Calculated properties

With HSE06, we obtain for the (110) surface of PaO2 [Fm-3m] (3.8 Å film) a mean density of states in a window of roughly ±0.2 eV centred on E_F of 0.655 states/eV per atom.
Calculations on N-site O (O_N) (site 3 of 3) in Ga3SiCN3 [Pm] (substituted fraction x = 1/12) with PBEsol yield a theoretical largest spacing between adjacent energy levels near the Fermi level of 2.291 eV and a theoretical E_LUMO − E_HOMO of 0.000 eV.
Calculations on a neutral vacancy on the Ge sublattice (V_Ge) (site 2 of 4) in ordered Sn0.5Ge3.5C [I-4m2] (50-atom supercell, elemental reference states) with PBEsol yield a formation energy of -0.16 eV.
With HISS, we obtain for Nb4MnRuIr6 [C2/m] a magnetic moment of 0.23 Bohr magnetons per atom.
Calculations on Cr2Hf2C3 [P-1] with PBEsol yield a unit-cell edge length a of 3.076 angstrom, a lattice constant b of 5.177 angstrom and a c of 5.546 angstrom.
With PBEsol+D3(BJ), we obtain for SrLa2O4 [Cmcm] a theoretical largest spacing between adjacent energy levels near the Fermi level of 2.611 eV and a theoretical E_LUMO − E_HOMO of 2.611 eV.
With r2SCAN+rVV10, we obtain for the (101) CoSn2 surface [I4/mcm] (4.1 Å thick layer) a mean density of states in a window of roughly ±0.2 eV centred on E_F of 0.447 states/eV per atom, a spin polarization ratio near the Fermi energy of -9.64 % and a max. atomic spin moment m_s of 1.409 μ_B.
Calculations on Pb-site Li (Li_Pb) in PbO2 [Pnma] (substituted fraction x = 1/8) with PBEsol yield an energy of substitution of 3.80 eV.
With HSE06, we obtain for the (111) Cs2PoI6 surface [Fm-3m] (13.5 Å thick layer) a surface energy of 0.04 J/m2.
Calculations on the (010) MgBe2S3 surface [Cc] (16.4 Å thick layer) with PBEsol+D3(BJ) yield an E_vac − E_CBM of 3.00 eV.
Calculations on Zr-site Mn (Mn_Zr) (12-fold site) in Zr5Te4 [I4/m] (substituted fraction x = 1/15) with optPBE-vdW (remark: doubtful: it includes the strain energy of another functional's geometry) yield an energy of substitution of 1.34 eV.
Calculations on TaNi6Ga [P-6m2] with HSE06 yield a mean density of states in a window of roughly ±0.4 eV centred on E_F of 0.310 states/eV per atom.
Calculations on Sn11Si [C2] with r2SCAN yield a conduction-band effective mass of 0.07 m_e.
With PBEsol, we obtain for Mn8Ga3Ge [Amm2] a mean atomic volume of 12.5 Å^3/atom.
With r2SCAN, we obtain for the (100) Fr2TaOCl5 surface [I4mm] (7.1 Å thick layer) an E_vac − E_CBM of 3.67 eV.
Calculations on the (11-20) surface of PtB [P-3m1] (9.2 Å film) with MGGAC yield a mean density of states in a window of roughly ±0.2 eV centred on E_F of 0.255 states/eV per atom.